DFT results

According to DFT-r2SCAN, Ce_B in c-BN has a distance from the Ce atom to its nearest neighbour, N (charge 0) of 2.01 Å and a displacement of the Ce atom from the lattice site (charge 0) of 0.01 Å.